Calculated properties

| formula | space group | case | observed | functional | result |
|---|---|---|---|---|---|
| SiI2ClF5 | P1 | - | - | r2SCAN+D4 | theoretical density 3.28 g/cm^3 |
| Na5Fe4O8 | P1 | - | - | r2SCAN+rVV10 | theoretical density 3.53 g/cm^3; cohesive energy per atom 4.49 eV/atom |
| full-Heusler Sr2AuBi | - | - | - | r²SCAN | theoretical density 7.63 g/cm^3; energy above the lowest-energy combination of other phases 4 meV atom⁻¹; cohesive energy per atom 3.30 eV/atom |
| Rb2Ce2ZnTe5 | Cmcm | - | - | r2SCAN+rVV10 | theoretical density 5.01 g/cm^3; energy above the lowest-energy combination of other phases 18 meV atom⁻¹; cohesive energy per atom 3.88 eV/atom |
| BaAg2Te2 | I4/mmm | - | - | r²SCAN | theoretical density 6.83 g/cm^3; energy above the lowest-energy combination of other phases 37 meV atom⁻¹; cohesive energy per atom 3.35 eV/atom |
| GdRu5Si3B | P4/nmm | - | - | r²SCAN | theoretical density 8.85 g/cm^3; energy above the lowest-energy combination of other phases 119 meV atom⁻¹; cohesive energy per atom 6.12 eV/atom; density of states at the Fermi energy 0.50 per eV per atom |
| VClF2 | I41/amd | - | - | r²SCAN | theoretical density 2.64 g/cm^3; cohesive energy per atom 4.66 eV/atom |
| Li8B2O7 | P2 | - | - | r²SCAN | theoretical density 1.98 g/cm^3; energy above the lowest-energy combination of other phases 170 meV atom⁻¹; cohesive energy per atom 4.81 eV/atom |
| scheelite-type CaZnF4 | - | - | - | r²SCAN | theoretical density 3.97 g/cm^3; energy above the lowest-energy combination of other phases 13 meV atom⁻¹; cohesive energy per atom 4.58 eV/atom |
| NaCaCu2P2 | P63/mmc | - | - | r²SCAN | theoretical density 3.74 g/cm^3; energy above the lowest-energy combination of other phases 19 meV atom⁻¹; cohesive energy per atom 3.64 eV/atom; density of states at the Fermi energy 0.19 per eV per atom |
| HfOs2B2 | Fddd | spin-unpolarized | - | r²SCAN | theoretical density 14.20 g/cm^3; cohesive energy per atom 7.34 eV/atom; density of states at the Fermi energy 0.33 per eV per atom |
| Ag2RuNbO6 | R-3 | - | - | r²SCAN | theoretical density 6.42 g/cm^3; energy above the lowest-energy combination of other phases 8 meV atom⁻¹; cohesive energy per atom 4.99 eV/atom |
| Mn5FeOsIr3 | I41md | - | - | r²SCAN | theoretical density 13.50 g/cm^3; cohesive energy per atom 5.29 eV/atom; density of states at the Fermi energy 0.683 per eV per atom |
| CsAu2F7 | C2/c | - | - | r²SCAN | theoretical density 5.80 g/cm^3; energy above the lowest-energy combination of other phases -5 meV atom⁻¹; cohesive energy per atom 3.01 eV/atom |
| RbFeAl2F9 | Cmmm | - | - | r²SCAN | theoretical density 3.64 g/cm^3; energy above the lowest-energy combination of other phases 0 meV atom⁻¹; cohesive energy per atom 5.00 eV/atom |
| EuCdSi | P63mc | - | - | r²SCAN | theoretical density 6.77 g/cm^3; cohesive energy per atom 3.10 eV/atom; density of states at the Fermi energy 0.16 per eV per atom |
| Ba3FeTe2I4 | P42/m | - | - | r2SCAN+rVV10 | theoretical density 5.45 g/cm^3; energy above the lowest-energy combination of other phases 88 meV atom⁻¹; cohesive energy per atom 3.85 eV/atom |
| CaAuPb | F-43m | - | - | r²SCAN | theoretical density 8.94 g/cm^3; cohesive energy per atom 3.43 eV/atom; density of states at the Fermi energy 0.675 per eV per atom |
| BaAl2Te4 | P4/nbm | - | - | PBE | theoretical density 4.58 g/cm^3; energy above the lowest-energy combination of other phases -64 meV atom⁻¹; cohesive energy per atom 3.54 eV/atom |
| TlVF3 | P63/mmc | - | - | r2SCAN+rVV10 | theoretical density 6.94 g/cm^3; cohesive energy per atom 4.61 eV/atom |
| Cu2S3 | P-1 | - | - | PBE | theoretical density 3.90 g/cm^3; energy above the lowest-energy combination of other phases 33 meV atom⁻¹; cohesive energy per atom 3.37 eV/atom; density of states at the Fermi energy 0.41 per eV per atom |
| TlInS2 | Fd-3m | - | - | r2SCAN+rVV10 | theoretical density 6.76 g/cm^3; energy above the lowest-energy combination of other phases 71 meV atom⁻¹; cohesive energy per atom 3.43 eV/atom |
| KCr2F7 | Imma | - | - | r2SCAN+U | theoretical density 3.09 g/cm^3; energy above the lowest-energy combination of other phases 62 meV atom⁻¹ |
| NiTeO3 | Pnma | - | - | r2SCAN+rVV10 | theoretical density 6.81 g/cm^3; cohesive energy per atom 4.35 eV/atom |
| Cs6PtSeI2 | P4mm | - | - | r2SCAN+rVV10 | theoretical density 4.73 g/cm^3; cohesive energy per atom 2.74 eV/atom |
| Gd2AuON | I-4m2 | - | - | r²SCAN | theoretical density 9.08 g/cm^3; energy above the lowest-energy combination of other phases 233 meV atom⁻¹; cohesive energy per atom 5.73 eV/atom; density of states at the Fermi energy 0.11 per eV per atom |
| PbMnCl6 | R-3 | - | - | r2SCAN+U | theoretical density 3.90 g/cm^3 |
| TlSr2I5 | Cc | - | TlSr2I5 (P21/c): density 5.3 g/cm³ (single crystal, Eu-doped) | PBE | theoretical density 4.19 g/cm^3; energy above the lowest-energy combination of other phases 25 meV atom⁻¹; cohesive energy per atom 2.92 eV/atom |
| AlBr3 | P21/c | - | density 3.2 g/cm³ (given as relative density), cohesive energy 2.95 eV per atom (heats of formation) | r²SCAN | theoretical density 3.12 g/cm^3; energy above the lowest-energy combination of other phases -336 meV atom⁻¹; cohesive energy per atom 3.15 eV/atom |
| CeCoSi | Pnma | - | - | r²SCAN | theoretical density 7.47 g/cm^3; energy above the lowest-energy combination of other phases 32 meV atom⁻¹; cohesive energy per atom 5.07 eV/atom; density of states at the Fermi energy 0.61 per eV per atom |
| Li4Nb3O6F3 | P-62m | spin-unpolarized | - | r²SCAN | theoretical density 4.31 g/cm^3; cohesive energy per atom 5.60 eV/atom |
| TlYb2F6 | I-42m | - | - | r²SCAN | theoretical density 6.45 g/cm^3; energy above the lowest-energy combination of other phases 6 meV atom⁻¹; cohesive energy per atom 4.93 eV/atom; density of states at the Fermi energy 1.05 per eV per atom |